Simulation summary

one Re atom on free-standing monolayer 1T-SnS2 with one S vacancy in the upper face by RPBE on r2SCAN+rVV10 geometries (remark: not checked against measurements; a trap on the path costs more to leave; from below, a trap on the path costs more to leave) => barrier to pass through the sheet from where it lands (from above) 1.08 eV, barrier to pass through the sheet from where it lands (from below) 1.93 eV
α-cristobalite SiO2(101) surface with 4.9 single silanol groups/nm², reaction O-BCl2* + N2H4 → O-BCl(NHNH2)* + HCl (co-reactant's ligand exchange; following O-H* + BCl3 → O-BCl2* + HCl; the grafted B is bonded to one O of the surface), 1.63 nm² cell by HSE06-D3(BJ)//r2SCAN+rVV10 (remark: r2SCAN+rVV10 missed its lab check on barriers; the saddle covers only part of the step) => activation barrier (from the adsorbed state) 0.95 eV, transition-state energy (relative to the separated reactants) -0.81 eV, overall barrier (largest rise from any state to a later one, desorption included) 1.37 eV
fragmentation of surface-bound SiIOCH3 into CH3O and SiI adsorbates on ZrSi2(021) (Si as the terminating layer, unit cell edges c < a < b) by harmonic transition-state theory on rev-vdW-DF2 (remark: this method missed its lab check on barriers) => log10 of the forward rate constant in s⁻¹ (200 °C) 6.3, log10 of the forward rate constant in s⁻¹ (300 °C) 7.3, log10 of the forward rate constant in s⁻¹ (400 °C) 8.0, log10 of the backward rate constant in s⁻¹ (300 °C, per site at unit coverages) 0.7
hydrogen interstitial defect in a-Ga-Zn-O, Ga/Zn = 1/1 by HSE06 (relaxed in HSE06) (remark: a learned potential made the glass; not checked against measurements; in r2SCAN it would probably ionise first at some sites; a larger cell would probably lower r2SCAN's barrier at some sites) => standard deviation over sites of the lowest single-hop barrier (charge -1, from H on metal to a hydroxyl) 0.34 eV
(2×1)-reconstructed Si(100) surface with each dimer atom capped by a single H, etch step (*Si)2(*SiH)SiH + CF3(g) → (*Si)2(*SiH)Si• + CHF3(g) (CF3• taking H), 1.18 nm² cell by r2SCAN+rVV10 => change in the cell's outward dipole (at the transition state, from the surface before the step) -0.07 e Å, Hirshfeld charge of the reacting Si atom (at the transition state) 0.06 e, Hirshfeld charge of the reacting H atom (at the transition state) -0.08 e, Hirshfeld charge of the reacting C atom (at the transition state) 0.26 e, change in the cell's outward dipole (after the step, with any gaseous product gone, from the surface before the step) -0.01 e Å
V_O close to the interface of SiO2 with unstrained Si0.25Ge0.75(001), 1.5 Å into the amorphous SiO2 from interface 1, at a site bonded to 2 Si by TASK (remark: one site in one model; one charge is only metastable; the same calculation in HSE06 missed its lab check) => transition level above valence band of Si0.25Ge0.75 (+1/0) -2.40 eV
β-Si3N4(0001) with 6.0 NH2/nm² and 6.0 NH/nm², band of the antisymmetric N-H stretch of weakly hydrogen-bonded NH2 bonded to Si (5 modes per cell) at the reacting site before the step N-MoF5* + NH3 → N-MoF4(NH2)* + HF (earlier: MoF6 binds at N-H and loses F as HF; one surface proton had also moved), 1.5 nm² cell by r2SCAN+rVV10 => mean length of the stretching bonds 1.010 Å, Cartesian force constant between the bond's two atoms (along the bond) 42.2 eV/Å², hydrogen-bond length from H to F or N 2.38 Å
anatase TiO2, cobalt atom occupying a titanium lattice site, net spin 3 μB at charge 0 and 4 μB at charge -1, in a metastable form at charge 0 by DD-r2SCAN + one-dimensional multiphonon theory with HSE06 coupling (remark: the same atoms are lower as another defect; a lower electronic state was found; the host also self-traps holes; from an extrapolated curve; such values missed their lab check badly, and real capture can be far faster) => direct multiphonon capture cross-section at 300 K (hole capture at charge -1) 1.1e-14 cm²